Computed values

According to DFT-r2SCAN, the (10-10) surface of BaMgAu2 (space group R-3m) (8.1 Å film) has a surface energy of 0.79 J/m2.
According to HSEsol, the monoclinic CsAlSe₂ (001) surface (space group C2/c, no. 15) (thickness t = 16.6 Å) (remark: doubtful: it includes the strain energy of another functional's geometry) has a surface energy of 0.45 J/m2.
According to AM05, the (010) surface of LaY2RhPd2Sn3 (space group Amm2) (19.4 Å film) (remark: doubtful: it includes the strain energy of another functional's geometry) has a surface energy of 1.38 J/m2.
At the rMS-RPBEl level, the hexagonal Sc₆IrSb₂ (101̄0) surface (space group P6̄2m, no. 189) (thickness t = 19.8 Å) (remark: doubtful: it includes the strain energy of another functional's geometry) shows a surface energy of 0.97 J/m2.
At the DFT-PBEsol level, the (001) surface of Ir2NiO6 (space group P42/mnm) (4.6 Å film) (remark: doubtful) shows a surface energy of 2.94 J/m2.
At the DFT-PBEsol level, the hexagonal CoIn₈ (101̄0) surface (space group P6̄2m, no. 189) (thickness t = 6.7 Å) shows a surface energy of 0.56 J/m2.
According to PET-OMat-S (machine-learned potential), the cubic Mn₂ZnGa (110) surface (space group Fm3̄m, no. 225) (thickness t = 6.2 Å) has a surface energy of 1.32 J/m2.
At the DFT-PBEsol level, the tetragonal Rh₅Cu (101) surface (space group P4/mmm, no. 123) (thickness t = 10.4 Å) shows a surface energy of 2.63 J/m2.
According to DFT-PBEsol, the (100) surface of FeGe2 (space group I4/mcm) (5.8 Å film) has a surface energy of 1.41 J/m2.
According to DFT-PBEsol, the (110) surface of MnFePtNi3 (space group P4mm) (3.7 Å film) has a surface energy of 2.32 J/m2.
At the vdW-DF2 level, the rhombohedral Pd₅Ni (101̄0) surface (space group R32, no. 155) (thickness t = 4.0 Å) (remark: doubtful: it includes the strain energy of another functional's geometry) shows a surface energy of 1.21 J/m2.
At the SCAN+rVV10 level, the (101) surface of Sc3RhNi2 (space group P4/mmm) (9.0 Å film) (remark: doubtful: it includes the strain energy of another functional's geometry) shows a surface energy of 2.17 J/m2.